Calculated properties

Within r2SCAN+D3(BJ), ordered Al0.25Ga0.75P [Amm2] is found to have a highest zone-center phonon frequency of the computed cell of 466.9 cm^-1 and an energy of mixing ΔE_mix (reference states: AlP and GaP, both in space group P42/mnm) of 3.377 meV/atom.
Within GLLB-SC, rutile germanium oxide [P4_2/mnm] (uniaxial strain ε = +2.4% along [110]) is found to have a theoretical lowest direct bandgap of 3.430 eV. When unstrained GeO2 (rutile, P42/mnm) is measured, the band gap is 4.68 eV.
Within PET-OMat-S (machine-learned potential), Mg2NiZn3 [R-3m] is found to have a G_VRH of 50.21 GPa, a VRH Young's modulus of 124.3 GPa, an elastic constant C11 of 140.6 GPa, an elastic constant C12 of 51.48 GPa, an elastic constant C13 of 39.43 GPa and an elastic constant C33 of 169.0 GPa.
FeC2N2S2 [C2/m] (uniaxial strain ε = -0.75% along [100]) was studied in HISS (remark: not the ground state), where its magnetic moment equals 0.6 μB per atom.
Zr2CuP [Amm2] was studied in HSE06, where its theoretical energy gap equals 0.0 eV.
Within PBEsol, calcium dioxide [Pna2_1] (biaxial ε_∥ = -2%, (001) plane) is found to have a wavenumber of the lowest-lying optical phonon at the Brillouin zone centre (negative if imaginary) of 131.9 cm^-1, an average high-frequency dielectric constant of 3.548 and a n_∞ (orientational average) of 1.884. Experimentally, unstrained CaO2 (tetragonal, I4/mmm) has a refractive index of 1.895 (at 589 nm).
Within PET-MAD-S 1.6+D3(BJ) (machine-learned potential), Sc2YAlO6 [R-3] is found to have a bulk elastic modulus of 161 GPa.
magnesium telluride [F-43m] was studied in GW (G0W0@r2SCAN), where its theoretical lowest direct bandgap equals 4.029 eV. Experiment gives it a band gap of 3.4 eV (zincblende, direct, low temperature).
Within optB88-vdW, HfSHBr [R3m] is found to have a mean atomic volume of 18 A^3/atom.
ordered Cd0.2Hg0.6Zn0.2Se [Imm2] (pressure: 4 GPa) was studied in PET-OMAD-S (machine-learned potential), where its mean atomic volume equals 26 A^3/atom.
K2C4N4IBr [C2/m] was studied in r2SCAN, where its average high-frequency dielectric constant equals 2.448 and its n_∞ (orientational average) equals 1.565.
Within PBEsol, Cd2Si2PSbAs2 [C2] (-1% uniaxial strain along [010]) is found to have a strain energy E_s of 0.457 meV/atom and a uniaxial stress (+ tensile, − compressive) of -0.597 GPa.
ordered Cs0.5Rb0.5NaS [P4mm] was studied in WC (remark: without LO-TO splitting), where its highest Γ-point phonon frequency equals 217 cm^-1.
Within PBEsol, LaScNb2O8 [I-4] is found to have a m_h* (harmonic average over directions) of 1.683 m_0.
thortveitite (Sc2Si2O7) [C2/m] (at 6 GPa) was studied in PBEsol (remark: without LO-TO splitting), where its highest Γ-point phonon frequency equals 1164 cm^-1.
Within PET-OMAD-S (machine-learned potential), SrAuCuSi2 [I-4m2] is found to have a bulk elastic modulus of 91 GPa.